Relaxed structures from a DFT study of interstitial H near the interface of Al2SiO5 on GaN(0001)

They can include metastable forms and reference structures, such as a clean host or a free molecule. Learned potentials proposed many of the starting structures, and made any amorphous part.

A periodic cell (Al30Ga75H5N75O76Si15, net moment 1 μB), relaxed in r2SCAN:
276
Lattice="11.4785 0 0 -0.4415 11.47 0 0.5053 -0.5656 23.5528" pbc="T T T"
N 3.581 0.935 0.02
N 10.278 7.851 0.048
N 7.232 8.623 0.037
N 0.985 10.141 0.031
N 0.465 1.674 0.062
N 2.697 3.974 0.073
N 8.073 5.559 0.067
N 9.375 10.879 0.07
Ga 8.447 0.719 0.517
Ga 5.379 1.505 0.49
Ga 3.634 7.548 0.539
Ga 7.564 3.747 0.568
Ga 4.51 4.527 0.573
Ga 1.412 5.302 0.625
Ga 9.873 6.011 0.61
Ga 6.698 6.838 0.627
Ga 5.84 9.845 0.567
Ga 2.808 10.568 0.595
Ga 2.243 2.204 0.692
Ga 10.69 3.013 0.668
Ga 0.578 8.336 0.652
Ga 8.936 9.087 0.724
Ga -0.337 11.387 0.722
N 8.464 0.69 2.488
N 5.393 1.454 2.468
N 7.591 3.746 2.523
N 4.509 4.502 2.54
N 3.611 7.566 2.526
N 5.841 9.887 2.526
N 2.288 2.199 2.613
N 10.684 2.986 2.604
N 1.42 5.298 2.573
N 9.822 6.042 2.565
N 6.721 6.816 2.577
N 0.557 8.336 2.583
N 8.944 9.104 2.638
N 2.751 10.623 2.552
N -0.352 11.383 2.636
Ga 6.707 0.193 3.176
Ga 3.642 0.931 3.199
Ga 8.903 2.47 3.188
Ga 5.826 3.232 3.173
Ga 2.748 4.004 3.196
Ga 11.138 4.773 3.226
Ga 8.043 5.531 3.19
Ga 4.943 6.292 3.171
Ga 1.878 7.065 3.232
Ga 10.27 7.818 3.236
Ga 7.151 8.6 3.211
Ga 4.074 9.345 3.181
Ga 0.997 10.117 3.24
Ga 9.345 10.901 3.237
Ga 0.525 1.704 3.259
N 6.715 0.184 5.138
N 8.917 2.463 5.147
N 5.829 3.23 5.134
N 8.045 5.525 5.146
N 4.943 6.288 5.128
N 4.067 9.351 5.144
N 3.629 0.934 5.159
N 0.532 1.697 5.204
N 2.739 3.993 5.155
N 11.137 4.761 5.172
N 1.863 7.061 5.178
N 10.263 7.827 5.182
N 7.153 8.594 5.163
N 0.98 10.121 5.188
N 9.357 10.894 5.182
Ga 11.567 -0.088 5.84
Ga 8.472 0.689 5.814
Ga 5.39 1.453 5.793
Ga 2.306 2.212 5.814
Ga 10.681 2.978 5.802
Ga 7.593 3.74 5.781
Ga 4.505 4.51 5.78
Ga 1.427 5.271 5.803
Ga 9.81 6.038 5.792
Ga 6.703 6.798 5.77
Ga 3.639 7.564 5.792
Ga 0.55 8.34 5.832
Ga 8.922 9.1 5.802
Ga 5.825 9.869 5.792
Ga 2.749 10.62 5.818
N 7.594 3.737 7.743
N 4.496 4.509 7.738
N 9.818 6.039 7.742
N 6.696 6.79 7.722
N 3.641 7.553 7.738
N 11.555 -0.094 7.81
N 8.479 0.684 7.777
N 5.382 1.454 7.751
N 2.295 2.204 7.787
N 10.686 2.976 7.76
N 1.426 5.27 7.756
N 0.56 8.351 7.792
N 8.929 9.095 7.758
N 5.821 9.867 7.75
N 2.737 10.613 7.786
Ga 8.038 5.538 8.334
Ga 6.703 0.181 8.383
Ga 3.628 0.922 8.405
Ga 0.517 1.696 8.41
Ga 8.925 2.474 8.393
Ga 5.815 3.246 8.373
Ga 2.746 4 8.401
Ga 11.141 4.76 8.372
Ga 4.94 6.279 8.41
Ga 1.889 7.053 8.39
Ga 10.266 7.825 8.379
Ga 7.152 8.57 8.351
Ga 4.06 9.319 8.408
Ga 9.341 10.865 8.442
Ga 0.978 10.135 8.472
N 5.808 3.258 10.33
N 11.152 4.759 10.336
N 8.054 5.557 10.276
N 1.904 7.045 10.329
N 10.298 7.815 10.329
N 7.145 8.554 10.28
N 6.691 0.193 10.35
N 3.622 0.914 10.378
N 0.495 1.691 10.389
N 8.934 2.49 10.371
N 2.736 3.995 10.38
N 4.935 6.256 10.379
N 4.06 9.285 10.356
N 9.299 10.856 10.438
N 0.965 10.164 10.504
Ga 5.373 1.468 10.941
Ga 2.283 2.199 10.909
Ga 7.585 3.799 10.871
Ga 9.816 6.045 10.877
Ga 6.699 6.794 10.93
Ga 0.585 8.31 10.935
Ga 5.83 9.839 10.881
Ga 8.434 0.717 10.982
Ga 10.692 3.007 10.992
Ga 1.431 5.295 10.956
Ga 8.891 9.013 11.018
Ga 11.477 -0.065 11.074
Ga 4.493 4.505 11.056
Ga 3.643 7.525 11.124
Ga 2.807 10.584 11.065
H 8.917 8.648 12.504
O 7.538 3.865 12.733
O 9.762 5.702 12.745
O 1.009 8.128 12.749
O 6.005 9.748 12.674
O 5.421 1.793 12.813
O 2.239 2.076 12.788
O 6.787 6.487 12.752
O 3.38 10.44 12.812
O 11.049 0.418 12.945
O 8.258 1.063 12.88
O 11.089 3.18 12.916
O 4.182 4.178 12.938
O 1.202 5.455 12.869
O 3.605 7.125 12.931
Al 7.054 2.295 13.417
Al 0.609 1.805 13.536
Al 11.145 4.864 13.478
Al 8.143 5.475 13.531
Al 3.853 2.192 13.661
Al 2.147 6.697 13.766
Al 9.493 0.259 13.926
Si 0.566 8.826 14.139
Si 6.489 10.083 14.115
O 8.142 10.146 14.078
O 1.316 10.239 14.303
Si 2.885 10.735 14.29
Al 6.303 7.118 14.379
O 10.503 8.899 14.371
Si 4.257 4.783 14.457
O 3.501 0.801 14.679
O 8.079 7.128 14.668
O 8.667 4.55 14.945
O 5.516 5.651 14.907
Al 8.889 8.67 14.862
O 6.365 -0.284 15.13
O 6.931 2.434 15.087
O 2.935 5.554 15.105
O 1.155 7.579 15.088
O 5.97 8.752 15.071
O 0.811 1.774 15.215
O 4.024 3.265 15.159
O 11.183 5.274 15.257
O 9.686 0.847 15.505
O 3.508 9.994 15.693
Si 9.758 4.799 16.029
Al 0.114 6.792 16.447
O 8.843 9.312 16.431
Al 5.324 10.069 16.351
Al 1.069 0.817 16.564
Si 6.659 2.526 16.609
Al 3.459 2.577 16.815
O 10.12 3.399 16.825
O 0.823 10.568 16.768
O 5.179 1.813 17.042
O 1.82 3.559 16.976
Al 2.823 5.177 16.963
O 9.736 6.151 16.971
Al 9.47 1.459 17.065
O 6.662 3.981 17.246
Al 2.732 10.658 17.232
O 2.714 0.992 17.292
H 5.173 0.903 17.424
O 1.485 6.24 17.433
O 11.236 8.187 17.433
O 7.701 1.592 17.492
Al 0.255 3.258 17.66
O 3.915 6.71 17.669
O 6.643 9.884 17.716
O 4.009 4.039 17.768
O 6.746 6.838 17.754
O 11.338 1.41 17.862
Si 0.464 9.485 17.945
Si 8.295 9.66 17.853
O 4.41 10.758 17.881
O 2.107 9.146 18.184
O 9.358 -0.266 18.288
Al 8.472 6.71 18.257
Si 5.345 6.947 18.529
Al 2.43 7.398 18.466
Al 5.581 4.139 18.606
O 8.602 8.404 18.823
O 11.336 4.1 19.122
O 4.964 8.369 19.236
Al 5.521 10.104 19.16
O 11.314 10.295 19.15
Al 10.764 0.206 19.258
O 9.2 2.503 19.253
O 8.831 5.259 19.253
Al 7.553 1.74 19.364
O 5.393 5.64 19.55
O 6.214 2.841 19.619
Si 9.777 4.034 19.608
O 7.054 0.082 19.888
O 2.058 6.981 20.051
O 10.681 0.915 20.918
O 5.321 10.063 21.036
O 10.114 3.742 21.233
O 1.736 -0.366 21.297
O 7.706 1.986 21.277
O 1.425 2.574 21.29
O 2.326 4.742 21.292
O 9.365 7.312 21.295
O 6.346 7.534 21.323
O 2.915 9.057 21.345
O 8.011 9.871 21.283
O 4.615 2.637 21.382
O 0.226 6.006 21.431
O 0.219 8.649 21.429
Si 6.249 2.955 21.499
O 6.702 4.499 21.476
Al 5.678 5.904 21.52
Si 2.439 6.368 21.489
O 4.06 6.707 21.482
Al 4.597 8.475 21.533
Si 6.731 10.822 21.453
Al 9.452 2.109 21.622
Al 0.455 4.233 21.56
Al 7.922 8.162 21.701
Al 0.843 1.003 21.767
Al 3.054 3.221 21.784
Si 10.856 7.313 21.843
Si 1.504 9.595 21.812
H 4.032 0.366 22.553
H 8.535 5.004 22.599
H 9.892 10.239 22.604
N 7.171 -0.325 23.222
N 2.309 6.532 23.349
N 6.323 2.698 23.384
N 9.46 1.933 23.472
N 11.684 4.17 23.495
N 5.476 5.732 23.516
N 4.623 8.755 23.482

A periodic cell (Al30Ga75H5N75O76Si15, charge -1), relaxed in r2SCAN:
276
Lattice="11.4785 0 0 -0.4415 11.47 0 0.5053 -0.5656 23.5528" pbc="T T T"
N 3.584 0.941 0.006
N 0.99 10.128 0.033
N 0.47 1.649 0.054
N 2.69 3.935 0.098
N 8.088 5.536 0.1
N 10.276 7.837 0.065
N 7.222 8.588 0.052
N 9.372 10.855 0.079
Ga 5.316 1.479 0.411
Ga 8.445 0.699 0.508
Ga 4.5 4.494 0.546
Ga 3.641 7.521 0.532
Ga 2.836 10.635 0.527
Ga 7.576 3.72 0.563
Ga 1.418 5.278 0.622
Ga 9.881 5.996 0.611
Ga 6.692 6.805 0.622
Ga 5.837 9.825 0.562
Ga 2.292 2.127 0.658
Ga 10.717 2.983 0.669
Ga 0.585 8.335 0.651
Ga 8.926 9.065 0.717
Ga -0.331 11.369 0.705
N 8.474 0.674 2.489
N 5.419 1.45 2.465
N 7.599 3.732 2.525
N 4.515 4.483 2.537
N 3.62 7.546 2.53
N 5.847 9.874 2.53
N 2.756 10.6 2.548
N 2.281 2.191 2.623
N 10.694 2.971 2.61
N 1.427 5.288 2.578
N 9.831 6.029 2.575
N 6.723 6.8 2.586
N 0.56 8.325 2.589
N 8.944 9.088 2.639
N -0.347 11.369 2.631
Ga 3.652 0.919 3.139
Ga 6.708 0.188 3.159
Ga 0.538 1.688 3.248
Ga 8.912 2.455 3.17
Ga 5.831 3.213 3.156
Ga 2.752 3.981 3.175
Ga 11.148 4.759 3.215
Ga 8.048 5.518 3.176
Ga 4.946 6.27 3.159
Ga 1.885 7.055 3.222
Ga 10.276 7.809 3.226
Ga 7.152 8.586 3.199
Ga 4.071 9.335 3.158
Ga 1.014 10.111 3.221
Ga 9.354 10.886 3.22
N 6.723 0.175 5.132
N 3.636 0.925 5.137
N 8.925 2.457 5.134
N 5.836 3.227 5.125
N 2.746 3.986 5.149
N 8.051 5.518 5.142
N 4.948 6.283 5.128
N 4.074 9.343 5.137
N 0.537 1.685 5.202
N 11.146 4.753 5.166
N 1.87 7.057 5.175
N 10.269 7.823 5.179
N 7.158 8.588 5.158
N 0.988 10.115 5.182
N 9.366 10.883 5.172
Ga 11.575 -0.099 5.826
Ga 8.482 0.682 5.789
Ga 5.389 1.448 5.764
Ga 2.318 2.199 5.79
Ga 10.689 2.969 5.784
Ga 7.598 3.73 5.761
Ga 4.511 4.503 5.762
Ga 1.437 5.265 5.787
Ga 9.82 6.032 5.773
Ga 6.708 6.793 5.758
Ga 3.646 7.563 5.784
Ga 0.559 8.338 5.819
Ga 8.925 9.094 5.79
Ga 5.829 9.862 5.779
Ga 2.759 10.618 5.799
N 8.497 0.683 7.745
N 5.383 1.458 7.722
N 10.696 2.973 7.741
N 7.603 3.729 7.721
N 4.504 4.509 7.722
N 1.437 5.272 7.741
N 9.831 6.036 7.721
N 6.704 6.794 7.716
N 3.646 7.56 7.737
N 8.93 9.091 7.75
N 5.826 9.867 7.741
N 11.565 -0.102 7.799
N 2.305 2.199 7.774
N 0.568 8.355 7.779
N 2.747 10.612 7.778
Ga 6.716 0.194 8.342
Ga 8.05 5.531 8.303
Ga 3.641 0.919 8.399
Ga 0.525 1.692 8.388
Ga 8.935 2.468 8.374
Ga 5.822 3.243 8.353
Ga 2.754 3.999 8.381
Ga 11.153 4.756 8.351
Ga 4.944 6.278 8.393
Ga 1.891 7.056 8.382
Ga 10.274 7.823 8.36
Ga 7.153 8.578 8.356
Ga 4.07 9.326 8.417
Ga 9.347 10.865 8.427
Ga 0.991 10.135 8.467
N 8.072 5.548 10.233
N 6.712 0.227 10.271
N 8.946 2.487 10.341
N 5.813 3.264 10.304
N 11.168 4.754 10.306
N 1.898 7.056 10.319
N 10.305 7.815 10.302
N 7.142 8.568 10.298
N 3.637 0.914 10.376
N 0.502 1.688 10.36
N 2.742 4.003 10.356
N 4.938 6.259 10.356
N 4.07 9.3 10.375
N 9.303 10.857 10.413
N 0.976 10.171 10.493
Ga 7.596 3.793 10.849
Ga 9.83 6.04 10.845
Ga 5.401 1.466 10.934
Ga 2.288 2.203 10.88
Ga 1.437 5.301 10.95
Ga 6.716 6.78 10.887
Ga 0.581 8.321 10.944
Ga 5.843 9.883 10.896
Ga 8.436 0.714 10.982
Ga 10.699 3.004 10.972
Ga 4.501 4.506 11.037
Ga 8.905 9.017 11.012
Ga 11.479 -0.066 11.057
Ga 3.64 7.525 11.108
Ga 2.815 10.592 11.11
H 9.007 8.656 12.492
O 6.027 10.338 12.608
O 2.233 2.1 12.746
O 7.562 3.843 12.697
O 9.795 5.681 12.694
O 6.845 6.426 12.679
O 5.45 1.821 12.794
O 0.956 8.175 12.756
O 11.069 0.383 12.914
O 8.339 1.103 12.856
O 11.104 3.162 12.88
O 4.168 4.17 12.91
O 1.198 5.458 12.852
O 3.571 7.093 12.89
O 3.322 10.454 12.874
Al 7.098 2.281 13.423
Al 0.615 1.779 13.509
Al 11.149 4.84 13.47
Al 8.192 5.443 13.498
Al 3.867 2.25 13.603
Al 2.158 6.664 13.789
Al 9.495 0.215 13.933
O 8.144 10.112 14.027
Si 6.457 10.089 14.103
Si 0.554 8.827 14.183
Al 6.361 7.057 14.29
Si 4.286 4.772 14.443
O 1.333 10.221 14.408
Si 2.876 10.806 14.368
O 10.497 8.899 14.477
O 3.456 0.905 14.643
O 8.136 7.056 14.619
O 5.946 8.662 14.64
O 5.571 5.606 14.842
O 8.746 4.486 14.866
Al 8.841 8.654 14.871
O 7.044 2.45 15.091
O 4.086 3.264 15.136
O 2.96 5.526 15.089
O 1.16 7.551 15.084
O 6.468 -0.267 15.16
O 0.776 1.688 15.181
O 11.208 5.244 15.239
O 9.689 0.787 15.52
O 3.548 10.271 15.823
Si 9.776 4.754 16.003
Al 0.105 6.741 16.437
O 8.649 9.285 16.432
Al 1.024 0.759 16.553
Si 6.615 2.424 16.592
Al 5.614 -0.365 16.658
Al 3.558 2.39 16.735
O 5.244 1.51 16.831
O 10.134 3.357 16.793
O 0.749 10.517 16.842
O 1.801 3.492 16.883
O 9.713 6.111 16.924
Al 2.801 5.039 16.963
Al 9.457 1.428 17.078
O 2.65 0.942 17.288
O 6.557 3.854 17.29
O 1.478 6.166 17.406
O 11.154 8.116 17.423
Al 2.649 10.612 17.375
O 7.693 1.546 17.512
Al 0.269 3.211 17.634
O 3.903 6.553 17.671
O 6.74 6.764 17.699
O 3.966 3.836 17.796
O 6.539 10.132 17.781
O 11.331 1.372 17.864
Si 8.157 9.713 17.856
Si 0.388 9.396 17.976
Al 8.455 6.715 18.225
O 2.029 9.034 18.187
O 4.204 10.781 18.199
O 9.351 -0.265 18.285
Al 2.436 7.304 18.448
Si 5.347 6.857 18.488
Al 5.502 4.017 18.662
O 8.454 8.429 18.811
O 11.359 4.081 19.079
O 9.208 2.516 19.199
O 8.886 5.278 19.223
O 4.95 8.263 19.203
Al 5.419 10.009 19.205
O 11.238 10.194 19.19
Al 10.764 0.164 19.262
Al 7.581 1.715 19.405
O 5.41 5.563 19.531
Si 9.803 4.031 19.578
O 6.186 2.757 19.713
O 7.092 0.104 20.025
O 2.038 6.931 20.038
H 4.106 1.162 20.227
H 3.873 0.738 20.797
O 10.718 0.914 20.913
O 5.354 9.959 21.046
O 10.168 3.724 21.205
O 1.711 -0.426 21.26
O 7.804 2.096 21.285
O 1.499 2.552 21.293
O 2.245 4.754 21.335
O 9.351 7.293 21.301
O 6.312 7.449 21.346
O 8.022 9.802 21.333
O 4.743 3.551 21.405
O 11.666 5.992 21.446
O 0.219 8.617 21.448
O 2.911 8.966 21.368
Si 6.398 3.128 21.496
O 7.012 4.621 21.457
Al 5.655 5.77 21.487
Si 2.423 6.372 21.494
O 4.05 6.638 21.487
Si 6.742 10.755 21.478
Al 9.517 2.11 21.642
Al 0.461 4.227 21.569
Al 4.614 8.39 21.562
Al 7.885 8.092 21.702
Al 0.903 0.983 21.753
Al 3.087 3.299 21.801
Si 1.512 9.56 21.815
Si 10.837 7.298 21.853
H 8.502 4.981 22.631
H 9.88 10.211 22.613
N 7.181 -0.353 23.236
N 6.34 2.699 23.341
N 2.306 6.519 23.369
N 9.481 1.913 23.493
N 11.686 4.149 23.51
N 5.481 5.692 23.521
N 4.624 8.726 23.498

A periodic cell (Al30Ga75H5N75O76Si15, charge +1), relaxed in HSE06:
276
Lattice="11.4785 0 0 -0.4415 11.47 0 0.5053 -0.5656 23.5528" pbc="T T T"
N 3.586 0.923 0.046
N 0.993 10.133 0.037
N 0.451 1.661 0.059
N 5.79 3.271 0.064
N 2.706 3.951 0.075
N 8.057 5.546 0.109
N 10.284 7.837 0.068
N 7.232 8.593 0.055
N 9.372 10.865 0.082
Ga 8.455 0.712 0.521
Ga 3.623 7.538 0.519
Ga 5.372 1.441 0.579
Ga 10.669 3.002 0.635
Ga 1.403 5.293 0.609
Ga 9.876 6 0.617
Ga 6.679 6.825 0.642
Ga 5.838 9.812 0.568
Ga 2.813 10.541 0.593
Ga 2.227 2.183 0.698
Ga 7.614 3.743 0.652
Ga 4.449 4.566 0.696
Ga 0.591 8.323 0.653
Ga 8.934 9.071 0.729
Ga -0.337 11.37 0.718
N 8.466 0.684 2.492
N 5.392 1.436 2.521
N 3.613 7.559 2.522
N 5.842 9.876 2.528
N 2.286 2.19 2.615
N 10.679 2.975 2.58
N 7.598 3.738 2.573
N 4.493 4.505 2.613
N 1.421 5.287 2.563
N 9.822 6.035 2.569
N 6.713 6.805 2.592
N 0.561 8.328 2.583
N 8.944 9.093 2.64
N 2.754 10.613 2.551
N -0.349 11.373 2.631
Ga 6.717 0.171 3.192
Ga 3.629 0.914 3.214
Ga 0.519 1.695 3.247
Ga 8.916 2.455 3.201
Ga 5.825 3.225 3.198
Ga 2.725 3.992 3.221
Ga 11.138 4.762 3.211
Ga 8.046 5.536 3.207
Ga 4.938 6.305 3.203
Ga 1.882 7.056 3.226
Ga 10.276 7.813 3.232
Ga 7.153 8.591 3.211
Ga 4.073 9.335 3.179
Ga 1.001 10.108 3.236
Ga 9.351 10.889 3.23
N 6.72 0.176 5.142
N 8.925 2.458 5.142
N 5.83 3.229 5.14
N 4.943 6.295 5.148
N 4.07 9.35 5.139
N 3.627 0.928 5.161
N 0.534 1.692 5.188
N 2.735 3.986 5.165
N 11.141 4.756 5.153
N 8.047 5.527 5.151
N 1.868 7.06 5.17
N 10.269 7.827 5.173
N 7.155 8.594 5.158
N 0.989 10.119 5.179
N 9.365 10.886 5.17
Ga 11.574 -0.093 5.827
Ga 8.485 0.684 5.8
Ga 5.39 1.45 5.783
Ga 2.305 2.204 5.814
Ga 10.689 2.975 5.789
Ga 7.599 3.736 5.771
Ga 4.504 4.511 5.778
Ga 1.425 5.274 5.796
Ga 9.82 6.037 5.778
Ga 6.708 6.803 5.776
Ga 3.636 7.572 5.802
Ga 0.556 8.34 5.822
Ga 8.925 9.095 5.794
Ga 5.825 9.86 5.796
Ga 2.754 10.614 5.822
N 8.499 0.685 7.742
N 5.384 1.461 7.723
N 10.698 2.975 7.732
N 7.604 3.734 7.716
N 4.5 4.513 7.723
N 1.432 5.279 7.737
N 9.832 6.039 7.715
N 6.705 6.8 7.719
N 3.64 7.571 7.744
N 8.93 9.091 7.744
N 5.821 9.865 7.746
N 11.569 -0.097 7.788
N 2.303 2.202 7.774
N 0.569 8.36 7.772
N 2.749 10.615 7.783
Ga 6.717 0.193 8.336
Ga 5.824 3.249 8.349
Ga 11.149 4.758 8.35
Ga 8.053 5.535 8.301
Ga 3.642 0.924 8.4
Ga 0.522 1.696 8.387
Ga 8.938 2.474 8.367
Ga 2.746 4.005 8.378
Ga 4.942 6.287 8.389
Ga 1.886 7.06 8.386
Ga 10.278 7.824 8.357
Ga 7.155 8.581 8.36
Ga 4.065 9.331 8.438
Ga 9.352 10.863 8.415
Ga 0.993 10.138 8.466
N 8.075 5.549 10.224
N 6.717 0.224 10.256
N 0.506 1.694 10.35
N 8.953 2.492 10.324
N 5.821 3.269 10.291
N 2.731 4.005 10.341
N 11.162 4.75 10.294
N 4.939 6.268 10.341
N 1.894 7.056 10.318
N 10.317 7.812 10.293
N 7.144 8.57 10.299
N 3.648 0.926 10.364
N 4.063 9.306 10.401
N 9.316 10.852 10.39
N 0.987 10.176 10.479
Ga 7.602 3.796 10.839
Ga 9.833 6.039 10.837
Ga 8.449 0.711 10.934
Ga 5.417 1.47 10.912
Ga 2.29 2.205 10.867
Ga 1.422 5.299 10.938
Ga 6.719 6.776 10.874
Ga 0.588 8.33 10.94
Ga 5.848 9.886 10.892
Ga 11.491 -0.064 11.027
Ga 10.703 3.005 10.97
Ga 4.497 4.512 10.994
Ga 8.916 9.014 10.989
Ga 3.636 7.515 11.103
Ga 2.815 10.616 11.117
H 9.042 8.631 12.47
O 5.987 10.356 12.603
O 2.26 2.055 12.736
O 7.587 3.827 12.689
O 9.786 5.667 12.678
O 6.836 6.393 12.659
O 8.369 1.071 12.799
O 5.489 1.821 12.777
O 4.151 4.179 12.845
O 1.14 5.479 12.827
O 1.001 8.239 12.754
O 11.1 0.366 12.877
O 11.122 3.154 12.88
O 3.555 7.053 12.882
O 3.27 10.657 12.907
Al 7.151 2.253 13.386
Al 0.626 1.762 13.5
Al 3.898 2.255 13.526
Al 11.119 4.832 13.484
Al 8.194 5.436 13.481
Al 2.115 6.666 13.746
Al 9.523 0.168 13.846
O 8.157 10.077 13.965
Si 6.473 10.067 14.069
Si 0.582 8.854 14.191
Al 6.356 7.052 14.251
Si 4.259 4.796 14.371
Si 2.874 10.886 14.43
O 10.519 8.909 14.467
O 1.376 10.217 14.515
O 8.13 7.047 14.579
O 5.939 8.65 14.592
O 3.518 1.004 14.759
O 5.499 5.657 14.818
Al 8.856 8.631 14.812
O 8.755 4.524 14.876
O 4.198 3.265 15.019
O 2.86 5.412 15.026
O 7.267 2.349 15.06
O 1.17 7.549 15.057
O 6.543 -0.317 15.168
O 0.829 1.648 15.155
O 11.171 5.291 15.255
O 9.732 0.719 15.434
O 3.588 10.343 15.859
Si 9.744 4.822 16.041
Al 0.099 6.802 16.401
O 8.587 9.197 16.393
Al 3.849 2.21 16.463
Si 6.793 2.421 16.535
Al 5.231 11.035 16.642
Al 1.151 1.057 16.684
O 5.453 1.46 16.75
Al 2.526 4.833 16.796
Al 9.48 1.149 17.016
O 1.458 3.439 17.007
O 9.998 3.5 16.959
O 9.695 6.191 16.959
O 0.817 10.755 16.986
O 6.623 3.89 17.129
O 2.809 1.069 17.334
O 11.214 8.241 17.319
O 1.465 6.16 17.363
Al 2.685 10.699 17.415
O 3.895 3.837 17.479
O 7.84 1.626 17.572
O 3.949 6.769 17.657
O 6.717 6.818 17.758
Si 8.151 9.653 17.816
O 6.549 10.113 17.782
O 11.208 1.415 17.94
Al 11.49 3.276 17.856
Si 0.435 9.491 17.956
O 9.382 -0.337 18.209
Al 8.431 6.762 18.221
O 2.052 9.078 18.16
O 4.255 10.825 18.225
Al 5.414 4.164 18.327
Al 2.431 7.314 18.376
Si 5.317 6.946 18.528
O 8.48 8.445 18.834
O 5.866 2.638 19.229
Al 5.461 10.069 19.239
O 11.241 10.175 19.226
Al 10.734 0.112 19.282
O 8.779 5.37 19.307
Al 7.434 1.76 19.396
O 11.243 4.1 19.367
O 5.026 8.321 19.378
O 5.325 5.543 19.463
O 9.011 2.625 19.6
Si 9.651 4.154 19.787
H 5.197 2.387 19.908
O 7.135 0.097 20.002
O 2.077 6.944 19.99
O 10.632 0.928 20.903
O 5.336 10.056 21.099
O 1.713 -0.373 21.308
O 1.428 2.546 21.298
O 2.337 4.703 21.277
O 9.4 7.278 21.32
O 2.914 9.045 21.348
O 7.481 2.033 21.358
O 4.677 2.568 21.404
O 10.01 3.87 21.402
O 6.594 4.416 21.45
O 6.365 7.441 21.356
O 8.015 9.82 21.364
Al 9.343 2.17 21.537
Al 0.436 4.222 21.515
Al 5.623 5.859 21.497
O 0.335 6.039 21.474
Si 2.381 6.344 21.45
O 4.029 6.67 21.479
Al 4.597 8.43 21.478
O 0.229 8.645 21.461
Si 6.749 10.785 21.507
Al 7.929 8.1 21.712
Al 0.798 0.989 21.762
Al 3.051 3.195 21.796
Si 1.513 9.591 21.816
Si 6.224 2.949 21.917
Si 10.886 7.313 21.87
H 4.062 0.344 22.581
H 8.554 4.973 22.644
H 9.875 10.22 22.618
N 7.175 -0.335 23.27
N 9.417 1.926 23.428
N 2.311 6.512 23.352
N 11.683 4.16 23.488
N 5.462 5.7 23.53
N 4.626 8.734 23.473
